When La3BiO7 in Cmcm, no. 63 is calculated with HSE06 with spin-orbit coupling where it matters, averaged at 300 K, over all directions, the ⟨mh*⟩ (HSE06) is 2.39 m0.
We ran HSE06 with spin-orbit coupling where it matters, averaged at 300 K, over all directions on KGaSb4 in Pnma, no. 62 and found that its ⟨mh*⟩ (HSE06) is 0.39 m0.
When BaYCuTe3 in Cmcm is calculated with HSE06 with spin-orbit coupling where it matters, averaged at 300 K, over all directions, the ⟨mh*⟩ (HSE06) is 0.38 m0.
When InGa7N8 in Cm is calculated with HSE06 with spin-orbit coupling where it matters, averaged at 300 K, over all directions, the ⟨mh*⟩ (HSE06) is 1.63 m0.
We ran HSE06 with spin-orbit coupling where it matters, averaged at 300 K on Ra2PrInTe5 in Cmc21, no. 36 (carriers: both) (remark: without spin-orbit coupling) and found that its ⟨mh*⟩ (HSE06) is 0.66 m0.
When CuGa3P2Se2 in P-4m2, no. 115 is calculated with HSE06 with spin-orbit coupling where it matters, averaged at 300 K, over all directions, the ⟨mh*⟩ (HSE06) is 0.64 m0.
When ZrSnO3 in R-3 is calculated with HSE06 with spin-orbit coupling where it matters, averaged at 300 K, the ⟨mh*⟩ (HSE06) is 0.59 m0.
We ran HSE06 with spin-orbit coupling where it matters, averaged at 300 K, over all directions on InGa2N3 in Cmc21, no. 36 and found that its ⟨mh*⟩ (HSE06) is 1.40 m0.
When chalcopyrite ZnSnP2 is calculated with HSE06 with spin-orbit coupling where it matters, averaged at 300 K, over all directions, the ⟨mh*⟩ (HSE06) is 0.47 m0.
When CaSc2O4 in Cmce, no. 64 is calculated with HSE06 with spin-orbit coupling where it matters, averaged at 300 K, over all directions, the ⟨mh*⟩ (HSE06) is 1.99 m0.
We ran HSE06 with spin-orbit coupling where it matters, averaged at 300 K, over all directions on calcite-type ScBO3 in R-3c (carriers: holes) and found that its ⟨mh*⟩ (HSE06) is 2.73 m0.
When GeP2S6 in R3, no. 146 is calculated with HSE06 with spin-orbit coupling where it matters, averaged at 300 K, over all directions, the ⟨mh*⟩ (HSE06) is 1.84 m0.
We ran HSE06 with spin-orbit coupling where it matters, averaged at 300 K, over all directions on Ag3PS4 in Pmn21 and found that its ⟨mh*⟩ (HSE06) is 1.00 m0.
When chalcopyrite CuAlTe2 is calculated with HSE06 with spin-orbit coupling where it matters, averaged at 300 K, over all directions, the ⟨mh*⟩ (HSE06) is 0.50 m0.
When BaLaCuTe3 in Pnma, no. 62 is calculated with HSE06 with spin-orbit coupling where it matters, averaged at 300 K, over all directions, the ⟨mh*⟩ (HSE06) is 0.64 m0.
When CuBS2 in I-42d is calculated with HSE06 with spin-orbit coupling where it matters, averaged at 300 K, over all directions, the ⟨mh*⟩ (HSE06) is 0.84 m0.
We ran HSE06 with spin-orbit coupling where it matters, averaged at 300 K, over all directions on CuAl3As2Se2 in P-4m2 and found that its ⟨mh*⟩ (HSE06) is 0.80 m0.
When Li2CdTiO4 in I-42m is calculated with HSE06 with spin-orbit coupling where it matters, averaged at 300 K, over all directions, the ⟨mh*⟩ (HSE06) is 2.32 m0.
We ran HSE06 with spin-orbit coupling where it matters, averaged at 300 K, over all directions on BiRhS in P213, no. 198 and found that its ⟨mh*⟩ (HSE06) is 0.389 m0.
We ran HSE06 with spin-orbit coupling where it matters, averaged at 300 K, over all directions on thortveitite-type In2Ge2O7 in C2/m and found that its ⟨mh*⟩ (HSE06) is 2.59 m0.
When Sr2PrInTe5 in Cmc21, no. 36 (carriers: both) is calculated with HSE06 with spin-orbit coupling where it matters, averaged at 300 K (remark: without spin-orbit coupling), the ⟨mh*⟩ (HSE06) is 1.11 m0.
We ran HSE06 with spin-orbit coupling where it matters, averaged at 300 K, over all directions on perovskite LaWN3 (carriers: holes) and found that its ⟨mh*⟩ (HSE06) is 1.33 m0.
We ran HSE06 with spin-orbit coupling where it matters, averaged at 300 K on Sn3S4 in C2/m, no. 12 and found that its ⟨mh*⟩ (HSE06) is 0.40 m0.
We ran HSE06 with spin-orbit coupling where it matters, averaged at 300 K, over all directions on Si2BP in I-42d (carriers: holes) and found that its ⟨mh*⟩ (HSE06) is 0.36 m0.
We ran HSE06 with spin-orbit coupling where it matters, averaged at 300 K, over all directions on SrAl2S4 in Cccm, no. 66 and found that its ⟨mh*⟩ (HSE06) is 1.07 m0.
When thortveitite (Sc2Si2O7) in C2/m, no. 12 is calculated with HSE06 with spin-orbit coupling where it matters, averaged at 300 K, over all directions, the ⟨mh*⟩ (HSE06) is 3.48 m0.